Calculated properties

hexagonal intermetallic Hf3IrAu2Al3 in P-62m was studied in PET-OMAD-S (machine-learned potential), where its frequency of the lowest Γ-point optical mode (negative values denote imaginary frequencies) equals 95.26 1/cm.
rhombohedral Bi2 S2 Se1 in R-3m was studied in rVV10, where its frequency of the lowest Γ-point optical mode (negative values denote imaginary frequencies) equals 41.41 1/cm.
MgCuP in P63mc was studied in DFT (PBEsol), where its frequency of the lowest Γ-point optical mode (negative values denote imaginary frequencies) equals 114.0 1/cm.
Within EAM (force field), monoclinic intermetallic Co2Ag2Cu in C2/m is found to have a frequency of the lowest Γ-point optical mode (negative values denote imaginary frequencies) of 97.41 1/cm.
tetragonal intermetallic CrIr2Rh in I4/mmm was studied in DFT (PBEsol), where its frequency of the lowest Γ-point optical mode (negative values denote imaginary frequencies) equals 144.6 1/cm.
Within rVV10, monoclinic Hf1 S4 Se2 Sn2 in C2/m is found to have a frequency of the lowest Γ-point optical mode (negative values denote imaginary frequencies) of 23.38 1/cm.
Within DFT (PBEsol), trigonal I1 La1 Ni1 O6 in P312 is found to have a frequency of the lowest Γ-point optical mode (negative values denote imaginary frequencies) of 120.0 1/cm.
tetragonal aluminum hafnium niobium oxide AlHfNbO6 in P4_2nm was studied in DFT (PBEsol), where its frequency of the lowest Γ-point optical mode (negative values denote imaginary frequencies) equals 44.65 1/cm.
triclinic francium tin telluride FrSnTe3 in P-1 was studied in DFT (PBEsol) (remark: doubtful: it relaxed to a cell whose proportions differ from the given one's by over 8%), where its frequency of the lowest Γ-point optical mode (negative values denote imaginary frequencies) equals 26.21 1/cm.
rhombohedral intermetallic MnCo3 in R-3m was studied in MACE-MPA-0 (machine-learned potential), where its frequency of the lowest Γ-point optical mode (negative values denote imaginary frequencies) equals 105.6 1/cm.
monoclinic zirconium tantalum tungsten carbide ZrTaW2C4 in P2_1/m was studied in DFT (PBEsol), where its frequency of the lowest Γ-point optical mode (negative values denote imaginary frequencies) equals 73.20 1/cm.
Within DFT (PBEsol), rhombohedral barium gold nitride Ba2AuN in R-3m is found to have a frequency of the lowest Γ-point optical mode (negative values denote imaginary frequencies) of 54.05 1/cm.
Ti3Ge in Cmcm was studied in DFT (PBEsol), where its frequency of the lowest Γ-point optical mode (negative values denote imaginary frequencies) equals 133.2 1/cm.
tetragonal intermetallic WCu4Al3 in P4/mmm was studied in EAM (force field) (remark: doubtful: it relaxed to a cell whose proportions differ from the given one's by over 8%), where its frequency of the lowest Γ-point optical mode (negative values denote imaginary frequencies) equals 59.84 1/cm.
monoclinic intermetallic Ti3Nb2Ru5 in P2/m was studied in PET-OMAD-S (machine-learned potential), where its frequency of the lowest Γ-point optical mode (negative values denote imaginary frequencies) equals 100.3 1/cm.
Hg3Zn2Te5 in Imm2 was studied in DFT (PBEsol), where its frequency of the lowest Γ-point optical mode (negative values denote imaginary frequencies) equals 21.63 1/cm.